{"compound": "TaFe2Rh", "space_group": "P4/mmm", "method": "r2SCAN", "remark": "the magnetic order is undecided", "largest atomic moment [μB]": 2.98, "magnetisation [T]": 1.08, "size of the spin polarisation at Fermi level [%]": 22, "lead of parallel spins over the best other order [meV per magnetic atom]": 0.0}